Computed values

crystal & space group & method & result \\
\hline
Ag$_{2}$CeRb$_{2}$S$_{4}$ & C2/m, #12 & r2SCAN+rVV10 shifted to the HSE06 gap & refractive index at long wavelengths 2.39; electronic permittivity 5.73; refractive index at 589 nm 2.84; birefringence at long wavelengths 0.324; birefringence at 589 nm 0.808; onset of direct absorption at 1 per μm 1.70 eV \\
F$_{5}$Rb$_{2}$V & P4/mmm, #123 & r2SCAN+U shifted to the HSE06 gap & refractive index at long wavelengths 1.43; electronic permittivity 2.04; refractive index at 589 nm 1.44; birefringence at long wavelengths 0.030; birefringence at 589 nm 0.032; Abbe number 78 \\